Computed values

amorphous ternary oxide containing gallium and zinc in a mole ratio of 1 to 5, O atom (bonded to 4 Zn; 3.57 Å from the defect) at an O vacancy (charge +2; the missing O was bonded to 1 Ga and 3 Zn; nearest metals Zn at 2.3 Å, Zn at 2.4 Å, Zn at 2.5 Å, Ga at 3.1 Å and Zn at 3.4 Å) by LAK on r2SCAN geometries (remark: such values missed their lab check; a learned potential made the glass; includes a lasting rearrangement of the glass) -> NQCC C_Q for ¹⁷O 1.47 MHz
amorphous In-Ga-Zn oxide (In:Ga:Zn = 1:4:1), O atom (bonded to 3 Ga and 1 Zn; 3.13 Å from the defect) at an O vacancy (charge 0; the missing O was bonded to 1 In, 2 Ga and 1 Zn; nearest metals Ga at 1.5 Å, Zn at 1.7 Å, Ga at 2.3 Å, In at 2.3 Å and Ga at 3.5 Å) by HSE06 on r2SCAN geometries (remark: such values missed their lab check; a learned potential made the glass; the sign means little, as η is near 1) -> NQCC C_Q for ¹⁷O 3.22 MHz
amorphous-phase Ga2O3, O atom (bonded to 3 Ga; 3.24 Å from the defect) at an O vacancy holding two H (charge 0; as two H on metals; the missing O was bonded to 3 Ga; nearest metals Ga at 1.7 Å, Ga at 2.1 Å, Ga at 2.9 Å, Ga at 3.2 Å and Ga at 3.5 Å) by HSE06 on r2SCAN geometries (remark: such values missed their lab check; a learned potential made the glass) -> NQCC C_Q for ¹⁷O 5.68 MHz
amorphous ternary oxide containing gallium and zinc in a mole ratio of 1 to 1, O atom (bonded to 2 Ga and 1 Zn; 3.15 Å from the defect) at interstitial H (charge -1; as H on metal; nearest metals Zn at 1.7 Å, Zn at 1.8 Å, Ga at 3.0 Å, Ga at 3.1 Å and Ga at 3.1 Å) by HSE06 on r2SCAN geometries (remark: such values missed their lab check; a learned potential made the glass; usually not the lowest form at this charge) -> NQCC C_Q for ¹⁷O 5.01 MHz